DFT results

When an O atom (neighbours Ga at 1.80 Å (which has 4 O), Zn at 1.88 Å (4 O), Zn at 1.93 Å (5 O)) in amorphous Ga-Zn-O with Ga:Zn = 1:2 (quenched sample no. 2, free of defects, convolved with a 1 eV broadening function, energies calibrated on the observed peak of ZnO) is calculated with LAK with a full core hole on r2SCAN geometries (remark: such values missed their lab check; a learned potential made the glass), the oxygen K-edge XAS onset (0.25 Mb cross-section threshold) is 532.28 eV, the O K-edge XAS centroid (528–548 eV) is 538.81 eV, the X-ray absorption peak energy E$_p$ (O K edge, 1st of 4 peaks) is 534.2 eV, the O K-edge photoabsorption peak location (no. 2 of 4) is 536.8 eV, the position of the 3rd of 4 oxygen K-edge X-ray absorption peaks is 538.8 eV and the 4th peak energy in O K-XANES (of 4 peaks) is 542.3 eV.
We ran HSE06 on r2SCAN geometries on an O atom (of a hydroxyl; neighbours Ga at 1.98 Å (which has 4 O), In at 2.24 Å (5 O), In at 2.31 Å (6 O); H at 1.031 Å; 1.03 Å from the defect) at interstitial H (charge +1; as a hydroxyl; nearest metals In at 2.6 Å, In at 2.7 Å, Ga at 2.7 Å, In at 2.8 Å and In at 3.0 Å) in amorphous indium gallium zinc oxide with an atomic ratio of In:Ga:Zn = 2:1:2 (remark: such values missed their lab check; a learned potential made the glass; the sign means little, as η is near 1) and found that its nuclear quadrupole coupling constant C_Q of ¹⁷O is -3.02 MHz and its electric field gradient asymmetry parameter is 0.97.